Sn4CuAg2Ni in C2/m; PBEsol; Debye temperature derived from elastic moduli: 250.8 K